Simulation summary

According to r2SCAN meta-GGA, the 189Os Mössbauer spectrum of Bi3OsO7 (P21) has an isomer shift δ at the Os site referred to the iridium-189 source of 0.18 mm/s.
According to r2SCAN meta-GGA, Mg3Au4 (I4/mmm) has a cell volume per atom of 17.5 Å^3/atom.
At the r2SCAN meta-GGA level, orthorhombic Pd₂SnGe (Pmn2₁, #31) shows a hyperbolic bandwidth of 0.00 eV and an average imaginary part of the interband relative permittivity (800–2500 nm) of 30.
At the r²SCAN+U level, cubic Sr₂NiTaO₆ (Fm-3m, #225) shows a net magnetization of 0.096 T and an electron spin polarisation at εF of 100 %.
According to r²SCAN+rVV10, tetragonal SmAuSb₂ (P4/nmm, #129) has a N(EF) with SOC of 0.30 per eV per atom.
According to r²SCAN+rVV10, monoclinic LiTlSnBr₄ (P2₁/m, #11) has a main component Vzz of the EFG tensor at Sn of 8.11 ×10²¹ V/m² and a Sn-site field-gradient asymmetry parameter of 0.55.
At the r²SCAN+rVV10 level, monoclinic La₆CP₂Se₃ (C2/m, #12) shows a phosphorus 3p band centre (filled states only, Fermi level at zero) of -2.49 eV, a Se 4p orbital occupancy per atom of 4.5 and a selenium 4p band centre (filled states only, Fermi level at zero) of -3.87 eV.
At the r2SCAN meta-GGA level, orthorhombic BaAg₂CrS₄ (I222, #23) shows a net magnetic moment μ of 0.25 μ_B/atom.
According to r²SCAN + spin-orbit coupling, HgIn2Se3S (P1) has a r²SCAN energy gap with spin-orbit interaction of 1.05 eV.
According to r2SCAN meta-GGA, triclinic KCuHF₆ (P1, #1) has a calculated band gap of 1.28 eV.
At the HSE06 hybrid DFT level, monoclinic AgBi₂S₃F (P2₁/m, #11) shows a calculated band gap of 1.47 eV.
At the r2SCAN meta-GGA level, tetragonal NiPt₆Au (P4/mmm, #123) shows a N(EF) with SOC of 1.00 per eV per atom.
According to r2SCAN meta-GGA, tetragonal Sc₂TiN₃ (I4/mmm, #139) has a wavelength of the reflectance dip of 660 nm and a reflectance at the dip minimum of 10 %.
According to r2SCAN meta-GGA, orthorhombic Zn₂SiO₅ (Imm2, #44) has a VB1–VB2 splitting of 0.94 eV.
At the r²SCAN+rVV10 level, rhombohedral KLiPb₂Br₆ (R3, #146) shows a barycentre of the filled part of the Br 4p band referenced to the valence band edge Ev of -1.81 eV.
According to r2SCAN meta-GGA, monoclinic La₂Cu₃Zn₂ (C2/m, #12) has a D(EF) of 0.70 per eV per atom.